First-principles data

bare Ir(111), C atom (in C6H18HfN3; bonded to 3 H and N; C-N 1.45 Å) of the adsorbed product of the step Hf(NMe2)4 → Hf(NMe2)3* + NMe2*, coverage 0.98 per nm²; PBEsol ΔSCF on r²SCAN+rVV10 geometries (remark: its lab check passed, but had no case like this; the product may have lower forms; the hole is probably overscreened in this small cell); C 1s XPS peak position on a Fermi-referenced binding-energy scale calibrated with one measured line: 285.57 eV
the reaction Al(CH3CH(CH2)CH3)2(Me-amd)* → Al(CH3CH(CH2)CH3)(Me-amd)* + CH3CH(CH2)CH3* on Al-terminated θ-CuAl2(001), Me-amd: N,N'-dimethylacetamidinate; harmonic transition-state theory on RPBE//rev-vdW-DF2; base-10 logarithm of the per-site reverse rate constant in s⁻¹ at 300 °C and unit coverages: 0.8; base-10 logarithm of the reactive sticking coefficient at 300 °C: -19.2
SiO2 on Si(001) under 1.5% biaxial tension, Si dangling bond (backed by three Si, a centre of the Pb family) near the interface, 0.9 angstroms inside the silicon from interface 1; DFT-HSE06 (remark: one site in one model; this method failed its lab check); vertical charge transition level above the Si VBM (charge 0 → -1): 1.21 eV; E(q = -1, geometry of q = 0) − E(q = -1, relaxed geometry): 0.41 eV; vertical charge transition level above the Si VBM (charge -1 → 0): 0.32 eV; E(q = 0, geometry of q = -1) − E(q = 0, relaxed geometry): 0.47 eV; mass-weighted displacement ΔQ between charge states 0 and -1: 3.0 amu^½ Å
the first intermediate in the aqueous cleavage of the Si-N bond of SiF3-NHSiH3 (a cluster model of silicon nitride) by water (helped by acetic acid), 3 further explicit waters, etchant at 1 mol/L, associative path; at this point: adduct; ωB97M-V/SMD//B3LYP-D4; WBI(Si–N_leaving): 0.80; IAO charge on the central Si atom: 1.98 e; IAO partial charge of the leaving nitrogen atom: -1.20 e; Si-O Wiberg bond order (new bond): 0.56
one Na atom on free-standing graphene with a trivacancy; RPBE on r²SCAN+rVV10 geometries (remark: not checked against measurements); energy barrier for passing through the monolayer from the landing site: 2.36 eV
CF3 adsorbed on the clean Co(0001) surface, not dissociated, surface concentration 1.19E14 cm-2; r²SCAN+rVV10; substrate deformation energy E_def,sub: 0.05 eV; adsorbate contribution to the deformation energy: 0.56 eV; interaction energy between the distorted adsorbate and distorted surface: -2.52 eV; Ec^nl contribution to E_ads: -0.26 eV; ΔZPVE upon adsorption: 0.00 eV; highest harmonic vibrational frequency of the adsorbate: 1052 1/cm
amorphous ternary oxide containing indium and gallium in a mole ratio of 1 to 1, O atom (bonded to 2 In and 1 Ga; 3.61 Å from the defect) at interstitial H (charge -1; as a hydroxyl; nearest metals Ga at 2.4 Å, Ga at 2.4 Å, Ga at 2.6 Å, In at 2.9 Å and In at 3.1 Å); DFT-r2SCAN (remark: such values missed their lab check; a learned potential made the glass; it may ionize in a larger cell; metals trap two of the electrons, and in HSE06 such forms are almost never as stable as charge +1; includes a lasting rearrangement of the glass; the sign means little, as η is near 1); C_Q(¹⁷O): 5.75 MHz; ηQ: 0.96
amorphous ternary oxide containing indium and zinc in a mole ratio of 1 to 3, O atom (bonded to 2 In and 2 Zn at 2.09 to 2.17 Å), defect-free quenched configuration #1; LAK on r²SCAN geometries (remark: such values missed their lab check; a learned potential made the glass); C_Q(¹⁷O): 3.85 MHz